First-principles data

NaPSe3 (space group P-1), neutral vacancy on the selenium sublattice (VSe) (site 1 of 3), 30-atom supercell, referenced to the pure elements by SG4 => formation energy 0.96 eV
Zr4Pd4In2BiSb (space group I-4) by PET-OMAD-S (machine-learned potential) => bulk modulus 118 GPa
CrAuSe4 (space group P2/m), tantalum at the chromium position (TaCr), substituted fraction x = 1/4 by mBEEF (remark: doubtful: the moment doesn't fit the electron count, so bands are partly filled on this k-mesh) => net spin moment of the cell 2.685 μB, largest spin moment on one atom 3.124 μB
copper aluminate (CuAl2O4) (space group I41/amd), cadmium at the copper position (CdCu), substituted fraction x = 1/4 by PBEsol+D3(BJ) (remark: doubtful: it includes the strain energy of another functional's geometry) => substitution energy -1.15 eV
Hg3CdSeSTe2 (space group Pm) by PET-OMat-S (machine-learned potential) => transverse speed of sound in a polycrystal 1.383 km/s, elastic Debye temperature 144.9 K
HfSnS2Te2 (space group P-3m1), neutral antisite tin on the hafnium sublattice (SnHf), 24-atom supercell, referenced to the pure elements by rVV10 => formation energy 2.81 eV
Sc2HfPd3Ge3 (space group Amm2), neutral antisite germanium on the scandium sublattice (GeSc), 36-atom supercell, referenced to the pure elements by HSE06 (remark: doubtful: it includes the strain energy of another functional's geometry) => formation energy 3.51 eV
TiMn2Al (space group Fm-3m) by vdW-DF-cx (remark: doubtful) => net magnetic moment 0.74 μB per atom
Ta4MoSSe9 (space group Cm), Sb substituting for Se (site 9 of 9), 1 in 27 by rVV10 => density of states within about 0.4 eV of the Fermi level 0.681 states/eV per atom
CaPb3Ge2O8 (space group C2) by PBEsol => highest zone-centre vibration of the computed cell 747.5 cm⁻¹
Cs8SeCl5Br2 (space group C2/m), dopants on nearby sites by PET-OMat-S (machine-learned potential) => interaction energy of the pair (negative for attraction) 0.288 eV
Rb2RhF6 (space group P-3m1), (11-20) surface, 5.9 Å film by HSE06 => largest spin moment on one atom 0.662 μB
Ta3VPt4 (space group Fmm2) by HSEsol => calculated band gap 0.00 eV
FeNi5Pt8In2 (space group Fmmm) by r²SCAN+rVV10 => calculated band gap 0.00 eV
Ru2Al3 (space group I4/mmm), arsenic at the ruthenium position (AsRu), x_As = 5.56% by HISS => density of states within about 0.4 eV of the Fermi level 0.165 states/eV per atom
Fe6CoSi (space group P4/mmm), Al substituting for Si, 1 in 4 by PBEsol => net spin moment of the cell 56.84 μB, largest spin moment on one atom 2.409 μB
Ti2Nb2C3N (space group R-3m) by SevenNet-0 (machine-learned potential) => formation energy -0.95 eV per atom
CuZnBi (space group F-43m) by BEEF-vdW => density of states within about 0.2 eV of the Fermi level 0.342 states/eV per atom, mean Fermi velocity 10.41 10⁵ m/s
KCdBiCl6 (space group P312), neutral F interstitial, 27-atom cell, from the pure elements by r2SCAN => formation energy -0.89 eV
La4Fe2AlGaC2 (space group I4/mmm) by r²SCAN+rVV10 => net magnetic moment 0.25 μB per atom
kesterite CZTSe (space group I-4), gallium at the tin position (GaSn), substituted fraction x = 1/4 by HSE06 => calculated gap between filled and empty levels 0.000 eV
C54-titanium disilicide, lutetium at the titanium position (LuTi), substituted fraction x = 1/12 by r2SCAN => density of states within about 0.4 eV of the Fermi level 0.366 states/eV per atom
PbCdSn2Te3Se (space group Pmmm) by PET-OMat-S (machine-learned potential) => bulk modulus 42 GPa
Ti2Pt9Zn (space group P4/mmm), neutral vacancy on the titanium sublattice (VTi), 24-atom supercell, referenced to the pure elements by r2SCAN => formation energy 4.59 eV